DFT results

ordered Hf₀.₅Zr₀.₅O₂ [Pc, No. 7], Sr_Hf-Ga_Hf complex, chemically ordered alloy
functional: PBE0
remark: the host may rearrange around Ga_Hf–Sr_Hf(0); the host may rearrange around Ga_Hf–Sr_Hf(-1)
(0/1-) charge transition level above the VBM: 1.11 eV